| formula | system | method | rise of the F (at 6.86 fs) [Å] | rise of the F (at 15.55 fs) [Å] | rise of the F (at 27.18 fs) [Å] | rise of the F (at 39.39 fs) [Å] | rise of the F (at 56.79 fs) [Å] |
|---|---|---|---|---|---|---|---|
| F/W(110) at a coverage of 21.2 atoms/nm² | recoil ejection of F from the surface, single trajectory, topmost F bonded to 1 surface W atom and given 6.779 eV of kinetic energy along the outward normal, 0.85 nm² supercell, T = 0 K | r2SCAN molecular dynamics | 0.53 | 1.06 | 1.58 | 2.02 | 2.55 |